Q: What does HSE06-D3(BJ)//r²SCAN+rVV10 with a ωB97M-V cluster correction give for the etch step (*O)3Si(OH) + HF(g) + HF(g) → (*O)2SiF(OH) + *OH + HF(g) (HF breaking the Si-O back bond, with a second HF as the proton's relay) on α-SiO<sub>2</sub> (quartz) (10-10) with 7.6 vicinal Si–OH per nm² (simulation box with 1.31 nm² in-plane area) (remark: not checked against measurements)?
A: The coadsorption energy E<sub>coads</sub> of both reactant molecules (negative = bound) is -1.10 eV, the E<sub>rxn</sub> (non-interacting products minus non-interacting reactants) is 1.51 eV and the relative energy of the adsorbed product state (separated reactants = 0) is 0.80 eV.